Calculations on Rb2NiI6 in Fm-3m, No. 225 with r2SCAN+rVV10 yield an E_form of -0.83 eV atom⁻¹.
With r2SCAN+rVV10, we obtain for NaGd(SO4)2·H2O in P3221, No. 154 (remark: the magnetic order is undecided) a magnetic moment per atom of 0.47 μ_B/atom.
With DFT-r2SCAN, we obtain for Sr2Mg3H10 in C2/m an ε_∞ (r2SCAN) of 3.97.
Calculations on NbTcO4 in I41md, No. 109 with DFT-r2SCAN yield a max. AM spin splitting of 0.44 eV and an avg. altermagnetic splitting ΔE_avg of 0.090 eV.
Calculations on Tl2CrVCl6 in C2, No. 5 with DFT-r2SCAN yield a calculated smallest direct gap of 1.16 eV.
Calculations on CuGaSnS4 in Imma, No. 74 with DFT-r2SCAN yield a cell volume per atom of 19.3 A^3/atom.
With DFT-r2SCAN, we obtain for RbVN2 in I-42d a magnetic moment per atom of 0.00 μ_B/atom.
Calculations on C3H4Se2 in P-1, No. 2 with r2SCAN+rVV10 yield a cell volume per atom of 13.9 A^3/atom.
With r2SCAN+U, we obtain for NiCoMnO4 in Imma, No. 74 a D_calc of 5.50 g/cm3 and a decomposition energy ΔE_d (compound minus competing phases) of -11 meV per atom.
Calculations on Bi2AlI5 in P21/m, No. 11 with r2SCAN+D4 yield a cell volume per atom of 43.5 A^3/atom.
Calculations on K2MgCoF6 in P4/mmm, No. 123 with r2SCAN+U fit to orders yield a magnon bandwidth from energy mapping of 24 meV, a Curie–Weiss temperature Θ_CW from exchange parameters fitted to magnetic orderings of -146 K, a spin-wave velocity v_sw from exchange constants fitted to different magnetic orders of 10.4 km s⁻¹ and a mean-field T_N from exchange constants fitted to magnetic orderings of 141 K.
Calculations on β-boric oxide with DFT-PBE yield a D_calc of 3.02 g/cm3, a decomposition energy ΔE_d (compound minus competing phases) of 31 meV per atom and an E_coh of 6.71 eV atom⁻¹. Measurements on it find a density of 3.11 g/cm³ (B2O3-II). Measurements on B2O3 (phase not stated) find a cohesive energy of 748.81 kcal/mol, or 6.4943 eV per atom (single crystal, 0 K).